With DFT (PBEsol), we obtain for HfTaN2 (P-3m1) a volume of 11 Å³ per atom.

With DFT (PBEsol), we obtain for Mg₂Y₃In (P4/mmm) a volume of 26 Å³ per atom.

Calculations on MgCd₄O₅ (I4/mmm) with r2SCAN+D4 yield a volume of 12 Å³ per atom.

With DFT (PBEsol), we obtain for WPt12 (Im-3) a volume of 16 Å³ per atom.

With CHGNet 0.3.0 (machine-learned potential), we obtain for MnCo (Pmma) a volume of 11 Å³ per atom.

Calculations on Sr₃Au₂Sn₂Pb₂ (Cm) with DFT (r2SCAN) yield a volume of 30 Å³ per atom.

Calculations on Ba6GaBiSb (P-6) with DFT (PBEsol) yield a volume of 41 Å³ per atom.

Calculations on Y3AlS (R-3m) with hybrid DFT (HSE06) yield a volume of 27 Å³ per atom.